Calculated properties

1. ScZrCoNi in F-43m: r2SCAN meta-GGA elastic constant (C11) 203 GPa, elastic constant (C12) 78.5 GPa, elastic constant (C44) 59.4 GPa
2. Y₃Ir₂Si₄ (yttrium iridium silicide) in C2/m, #12: r2SCAN meta-GGA elastic constant (C44) 51.4 GPa, elastic constant (C55) 81.7 GPa, elastic constant (C66) 52.4 GPa, elastic constant (C15) -27.0 GPa, elastic constant (C25) -17.4 GPa, elastic constant (C35) -41.7 GPa
3. Ti₈C₃O₃N in R-3m, #166: r2SCAN meta-GGA elastic constant (C11) 402 GPa, elastic constant (C12) 140 GPa, elastic constant (C13) 140 GPa, elastic constant (C33) 355 GPa, elastic constant (C44) 131 GPa, elastic constant (C14) -9.2 GPa
4. BaCa₃Ge₂ (barium calcium germanide) in Pmc2₁, #26: r2SCAN meta-GGA elastic constant (C11) 66.0 GPa, elastic constant (C12) 27.4 GPa, elastic constant (C13) 16.4 GPa, elastic constant (C22) 55.2 GPa, elastic constant (C23) 26.2 GPa, elastic constant (C33) 50.9 GPa
5. Sc3MgO in Pmmm: r2SCAN meta-GGA elastic constant (C11) 156 GPa, elastic constant (C12) 61.2 GPa, elastic constant (C13) 16.3 GPa, elastic constant (C22) 159 GPa, elastic constant (C23) 52.5 GPa, elastic constant (C33) 138 GPa
6. Y₃IrO₇ (yttrium iridium oxide) in Cmcm, #63: r2SCAN meta-GGA elastic constant (C11) 270 GPa, elastic constant (C12) 112 GPa, elastic constant (C13) 114 GPa, elastic constant (C22) 305 GPa, elastic constant (C23) 125 GPa, elastic constant (C33) 322 GPa
7. intermetallic La₂MgAl₇ in P-4m2, #115: r2SCAN meta-GGA elastic constant (C11) 100 GPa, elastic constant (C12) 44.4 GPa, elastic constant (C13) 54.9 GPa, elastic constant (C33) 109 GPa, elastic constant (C44) 36.4 GPa, elastic constant (C66) 46.9 GPa
8. Mg2PdSn in P4/mmm: r2SCAN meta-GGA elastic constant (C11) 92.2 GPa, elastic constant (C12) 59.0 GPa, elastic constant (C13) 57.9 GPa, elastic constant (C33) 67.1 GPa, elastic constant (C44) 20.9 GPa, elastic constant (C66) 25.0 GPa
9. ScAlSe3 in Ama2: r2SCAN+rVV10 (remark: elastically unstable) elastic constant (C11) 94.7 GPa, elastic constant (C12) 11.6 GPa, elastic constant (C13) 23.6 GPa, elastic constant (C22) 23.8 GPa, elastic constant (C23) 5.2 GPa, elastic constant (C33) 96.1 GPa
10. Sn₃SeS₃ in P2₁/m, #11: r2SCAN+rVV10 elastic constant (C44) 13.1 GPa, elastic constant (C55) 17.8 GPa, elastic constant (C66) 21.0 GPa, elastic constant (C15) 4.5 GPa, elastic constant (C25) -0.7 GPa, elastic constant (C35) 6.2 GPa
11. TeF4 in P212121: r2SCAN+rVV10 elastic constant (C44) 16.9 GPa, elastic constant (C55) 10.6 GPa, elastic constant (C66) 18.2 GPa
12. RbTiI₃ (rubidium titanium iodide) in P1, #1: r2SCAN+U+rVV10 elastic constant (C44) 6.3 GPa, elastic constant (C55) 3.3 GPa, elastic constant (C66) 3.3 GPa, elastic constant (C14) 0.0 GPa, elastic constant (C15) -0.2 GPa, elastic constant (C16) 0.2 GPa
13. SrCaY₄S₈ (strontium calcium yttrium sulfide) in R3m, #160: r2SCAN+rVV10 elastic constant (C11) 87.7 GPa, elastic constant (C12) 48.8 GPa, elastic constant (C13) 46.5 GPa, elastic constant (C33) 95.1 GPa, elastic constant (C44) 11.5 GPa, elastic constant (C14) 6.1 GPa
14. intermetallic CaLa₃Pt₈ in R3m, #160: r2SCAN meta-GGA elastic constant (C11) 243 GPa, elastic constant (C12) 113 GPa, elastic constant (C13) 105 GPa, elastic constant (C33) 250 GPa, elastic constant (C44) 56.6 GPa, elastic constant (C14) -11.7 GPa
15. Mg3Ni4As4 in Immm: r2SCAN meta-GGA elastic constant (C11) 198 GPa, elastic constant (C12) 68.8 GPa, elastic constant (C13) 75.2 GPa, elastic constant (C22) 211 GPa, elastic constant (C23) 75.5 GPa, elastic constant (C33) 199 GPa
16. CaLaN₄ (calcium lanthanum nitride) in C2, #5: r2SCAN meta-GGA elastic constant (C11) 161 GPa, elastic constant (C12) 60.4 GPa, elastic constant (C13) 54.9 GPa, elastic constant (C22) 112 GPa, elastic constant (C23) 64.6 GPa, elastic constant (C33) 130 GPa